Calculated properties

Y2Mo2O7 in Fd-3m, Ca atom occupying an Y lattice site (Ca_{Y}), 1 in 8 by r2SCAN+D3(BJ)-ATM => D(E) averaged from about 0.4 eV below to about 0.4 eV above EF 0.231 states/eV per atom, near-EF spin polarization 99.94 %, net spin magnetization integrated over the cell 15 μ_B, largest local magnetic moment (spin contribution) 1.288 μ_B
MgSc3Ru2 in P4/mmm, Ag atom occupying a Mg lattice site (Ag_{Mg}), 25% Ag by hybrid DFT (HSE06) => D(E) averaged from about 0.4 eV below to about 0.4 eV above EF 0.441 states/eV per atom
Mn2AuS4 in Fd-3m by MS-B86bl => D(E) averaged from about 0.4 eV below to about 0.4 eV above EF 0.431 states/eV per atom, near-EF spin polarization -77.38 %, largest local magnetic moment (spin contribution) 2.441 μ_B
AlB2-type VB2 in P6/mmm by PBEsol+SOC => D(E) averaged from about 0.4 eV below to about 0.4 eV above EF 0.388 states/eV per atom
TiRh3 in Pm-3m by DFT-PBEsol => D(E) averaged from about 0.4 eV below to about 0.4 eV above EF 0.904 states/eV per atom
FePd2Au in P4/mmm, neutral Fe vacancy, 32-atom cell by DFT-PBEsol => D(E) averaged from about 0.4 eV below to about 0.4 eV above EF 0.696 states/eV per atom, near-EF spin polarization -47.91 %, net spin magnetization integrated over the cell 26.11 μ_B, largest local magnetic moment (spin contribution) 3.141 μ_B
Ba2Ag4Sn3Ge in P-4m2, neutral Ag-on-Sn antisite (4-fold site), 30-atom cell by DFT-PBEsol => D(E) averaged from about 0.4 eV below to about 0.4 eV above EF 0.486 states/eV per atom
BaRh6Ge4 in P-6m2, neutral interstitial N atom (N_{i}), 33-atom cell by DFT-PBEsol => D(E) averaged from about 0.4 eV below to about 0.4 eV above EF 0.410 states/eV per atom
Fe2CoPt3 in P4/mmm by v2-sregTM => D(E) averaged from about 0.4 eV below to about 0.4 eV above EF 0.757 states/eV per atom, near-EF spin polarization -48.84 %, largest local magnetic moment (spin contribution) 3.003 μ_B
PdCuAl2 in P4/mmm, neutral vacant Cu site (Va_{Cu}), 32-atom cell by WC => D(E) averaged from about 0.4 eV below to about 0.4 eV above EF 0.221 states/eV per atom
Ga3Al3N4As2 in P3m1, Ge substituting for Al (next to 3 N), 1 in 9 by DFT (r2SCAN) => D(E) averaged from about 0.4 eV below to about 0.4 eV above EF 0.077 states/eV per atom
TaNbRu4Rh2 in Pmm2, Au atom occupying a Ru lattice site (Au_{Ru}) (site 4 of 4), 1 in 16 by hybrid DFT (HSE06) => D(E) averaged from about 0.4 eV below to about 0.4 eV above EF 0.636 states/eV per atom
Sr2CaCu2 in P4/mbm by DFT-PBEsol => D(E) averaged from about 0.4 eV below to about 0.4 eV above EF 0.632 states/eV per atom
Ni5Co5Cu in Cm by DFT-PBEsol => D(E) averaged from about 0.4 eV below to about 0.4 eV above EF 1.106 states/eV per atom, near-EF spin polarization -63.86 %, largest local magnetic moment (spin contribution) 1.704 μ_B, mixing enthalpy with respect to C2/m Ni5Cu6 and C2/m Ni5Co6 21.54 meV per atom
YB6 in Pm-3m, W substituting for Y, 1 in 4 by hybrid DFT (HSE06) => D(E) averaged from about 0.4 eV below to about 0.4 eV above EF 0.144 states/eV per atom
W4NiIr5Co6 in P1, close pair by r2SCAN+rVV10 => D(E) averaged from about 0.4 eV below to about 0.4 eV above EF 0.569 states/eV per atom, near-EF spin polarization 6.54 %, net spin magnetization integrated over the cell 12.58 μ_B, largest local magnetic moment (spin contribution) 1.462 μ_B
Ru3CoNi2Al6 in Amm2 by DFT (r2SCAN) (remark: doubtful) => D(E) averaged from about 0.4 eV below to about 0.4 eV above EF 0.402 states/eV per atom
ZrCoSi in Pnma, Ti substituting for Zr, 1 in 8 by BEEF-vdW => D(E) averaged from about 0.4 eV below to about 0.4 eV above EF 0.729 states/eV per atom
Mg2Si in P4/nmm by mBEEF (remark: doubtful) => D(E) averaged from about 0.4 eV below to about 0.4 eV above EF 0.218 states/eV per atom
SrCaRh2Ge2 in P4mm, Cd atom occupying a Ca lattice site (Cd_{Ca}), 1 in 4 by DFT (r2SCAN) => D(E) averaged from about 0.4 eV below to about 0.4 eV above EF 0.495 states/eV per atom
V4N2PAs in P-6m2, Cl atom occupying a N lattice site (Cl_{N}), 1 in 8 by SG4 => D(E) averaged from about 0.4 eV below to about 0.4 eV above EF 0.684 states/eV per atom
Sb3Te2Se2 in C2/m by optB86b-vdW => D(E) averaged from about 0.4 eV below to about 0.4 eV above EF 0.381 states/eV per atom
TaV2Ru in F-43m, neutral Ta vacancy, 32-atom cell by DFT (r2SCAN) => D(E) averaged from about 0.4 eV below to about 0.4 eV above EF 0.863 states/eV per atom
In3Se4 in R-3m, Na atom occupying an In lattice site (Na_{In}) (6-fold site), 1 in 12 by HSE06+D3(BJ) => D(E) averaged from about 0.4 eV below to about 0.4 eV above EF 0.087 states/eV per atom